Simulation summary

compound, space group, functional, remark, heat of formation [eV per atom]
Nb4Ru, "R-3m, #166", SCAN, doubtful: it includes the strain energy of another functional's geometry, -0.23
MgAsSe3, R-3, r2SCAN+D3(BJ), -, -0.62